[r2SCAN] rhombohedral intermetallic CuAg₇ in R3̄m: Im ε_inter at ħω = 3 eV = 1.5, Im ε_inter at ħω = 5 eV = 4.2
[r2SCAN] orthorhombic intermetallic CrNi₂Pd₆ in Fmmm: ΔEf = -0.06 eV atom⁻¹
[HSE06] tetragonal NbSiTe in P4/nmm: calculated band gap Eg = 0.00 eV
[r2SCAN] tetragonal intermetallic NdZn₁₁ in I4₁/amd: real relative permittivity (n² − k²) at 633 nm = 2.8, dielectric loss factor ε″ at 633 nm wavelength = 46